Compound; Symmetry; System; Theory; Remark; Three-axis-averaged transverse orbital Δρ/ρ(0) at Bℓ = 100 T nm (ℓ the mean free path) [%]; Three-axis-averaged transverse orbital Δρ/ρ(0) at Bℓ = 1000 T nm (ℓ the mean free path) [%]; Relative resistivity change from orbital motion in a longitudinal magnetic field, averaged over three axes at Bℓ = 100 T nm [%]; Relative resistivity change from orbital motion in a longitudinal magnetic field, averaged over three axes at Bℓ = 1000 T nm [%]
L12 VRh₃; -; r2SCAN-relaxed structure; LAK + Boltzmann transport with a constant mean free path; not checked against measurements; 0.41; 23; 0.050; 1.3
BaIrGe₃; I4mm; r2SCAN-relaxed structure; LAK + Boltzmann transport with a constant mean free path; not checked against measurements; 0.58; 27; 0.23; 8.7
YZnAl; P6₃/mmc; r2SCAN-relaxed structure; r2SCAN + Boltzmann transport with a constant mean free path; not checked against measurements; 2.8; 62; 1.3; 23
Nb₅Ga₁₃; Cmmm; r2SCAN-optimized geometry with lattice parameters c < a < b; HSE06 + Boltzmann transport with a constant mean free path; not checked against measurements; 3.9; 97; 1.3; 18
Sr₃In₁₁; Immm; crystal structure from r²SCAN, cell edges a, b, c in order of increasing length; PBEsol + Boltzmann transport with a constant mean free path; not checked against measurements; 6.6; 120; 3.5; 45
Heusler Ni₂ZrGa; Fm3̄m; r2SCAN-relaxed structure; PBEsol + Boltzmann transport with a constant mean free path; "not checked against measurements; the lattice has imaginary phonons at 295 K in one or more functionals"; 1.5; 41; 1.1; 18
Hf₂Ge; I4/mcm; r2SCAN-relaxed structure; r2SCAN+SOC + Boltzmann transport with a constant mean free path; not checked against measurements; 2.8; 63; 1.0; 15
D024 TiPd₃; -; r2SCAN-relaxed structure; r2SCAN+SOC + Boltzmann transport with a constant mean free path; not checked against measurements; 0.75; 37; 0.16; 5.7
LiAg2Ge; Fm-3m; r2SCAN structure; PBEsol + Boltzmann transport with a constant mean free path; not checked against measurements; 0.40; 20; 0.37; 16
Rh₃Te₈; R3̄; r2SCAN-relaxed structure; r2SCAN+SOC + Boltzmann transport with a constant mean free path; "not checked against measurements; without dispersion, so weakly bound layers or chains may lie too far apart"; 0.51; 21; 0.35; 8.0
NbNiP; Pnma; r2SCAN-relaxed structure, b < a < c; PBEsol + Boltzmann transport with a constant mean free path; not checked against measurements; 6.5; 180; 3.5; 42
BaNi₁₂B₆; R3̄m; r2SCAN-relaxed structure; r2SCAN+SOC + Boltzmann transport with a constant mean free path; not checked against measurements; 2.1; 47; 0.94; 19
In₂Bi; P6₃/mmc; r2SCAN-relaxed structure; r2SCAN + Boltzmann transport with a constant mean free path; "not checked against measurements; without dispersion, so weakly bound layers or chains may lie too far apart"; 4.1; 74; 1.5; 23
C36 TiCr2; P63/mmc; r2SCAN structure; LAK + Boltzmann transport with a constant mean free path; not checked against measurements; 2.0; 39; 0.63; 9.3
LaAlSi2; P-3m1; r2SCAN structure; PBEsol + Boltzmann transport with a constant mean free path; not checked against measurements; 2.6; 81; 2.0; 34
CaPd₅; P6/mmm; r2SCAN-relaxed structure; LAK + Boltzmann transport with a constant mean free path; not checked against measurements; 2.1; 43; 1.0; 17
Lu₆Ni₂Ga; Immm; crystal structure from r²SCAN, cell edges a, b, c in order of increasing length; LAK + Boltzmann transport with a constant mean free path; not checked against measurements; 4.4; 110; 2.2; 33
Sr3Tl5; Cmcm; r2SCAN structure, axes b < a < c; LAK + Boltzmann transport with a constant mean free path; not checked against measurements; 4.4; 82; 2.4; 36
RhSn₂; I4/mcm; r2SCAN-relaxed structure; r2SCAN+SOC + Boltzmann transport with a constant mean free path; not checked against measurements; 2.0; 51; 1.1; 18
Nb₂PdS₆; C2/m; r2SCAN-optimized geometry with lattice parameters b < c < a; LAK + Boltzmann transport with a constant mean free path; "not checked against measurements; without dispersion, so weakly bound layers or chains may lie too far apart; its Fermi surface is small, so slight doping could change this greatly; it has a gap, or nearly one, in some functional, so may be no metal"; 3.7; 97; 2.4; 25
Ba3Al2Sn2; Immm; r2SCAN structure, axes a < b < c; HSE06 + Boltzmann transport with a constant mean free path; not checked against measurements; 0.92; 45; 0.26; 7.7
Sc3PbC; Pm-3m; r2SCAN structure; PBEsol + Boltzmann transport with a constant mean free path; not checked against measurements; 0.24; 11; 0.048; 1.1
KSn₂; P6₃/mmc; r2SCAN-relaxed structure; LAK + Boltzmann transport with a constant mean free path; not checked against measurements; 2.5; 52; 1.1; 17
Ti₂TlC MAX phase; -; r2SCAN-relaxed structure; PBEsol + Boltzmann transport with a constant mean free path; not checked against measurements; 1.1; 36; 0.18; 4.1
hexagonal ZrP; P63/mmc; r2SCAN structure; LAK + Boltzmann transport with a constant mean free path; not checked against measurements; 3.7; 93; 2.0; 32
MgAg₂In; Fm3̄m; r2SCAN-relaxed structure; LAK + Boltzmann transport with a constant mean free path; "not checked against measurements; the lattice has imaginary phonons at 295 K in one or more functionals"; 1.1; 25; 0.49; 16
BaPb; Cmcm; r2SCAN-optimized geometry with lattice parameters c < a < b; r2SCAN+SOC + Boltzmann transport with a constant mean free path; not checked against measurements; 1.4; 88; 0.30; 7.4
C15 Al2Ca; Fd-3m; r2SCAN structure; PBEsol + Boltzmann transport with a constant mean free path; not checked against measurements; 1.6; 46; 0.74; 14
Y₅Pd₂In₄; Pbam; r2SCAN-optimized geometry with lattice parameters c < a < b; PBEsol + Boltzmann transport with a constant mean free path; not checked against measurements; 3.7; 75; 1.6; 20
Lu₂Zn₁₇; R3̄m; r2SCAN-relaxed structure; HSE06 + Boltzmann transport with a constant mean free path; not checked against measurements; 4.5; 94; 2.4; 33
Li₇Ge₂; Cmmm; r2SCAN-optimized geometry with lattice parameters c < a < b; LAK + Boltzmann transport with a constant mean free path; not checked against measurements; 0.93; 43; 0.41; 19
Cs₂Cu₅Se₄; Cmcm; r2SCAN-relaxed structure, a < c < b; r2SCAN+SOC + Boltzmann transport with a constant mean free path; not checked against measurements; 1.7; 62; 0.59; 11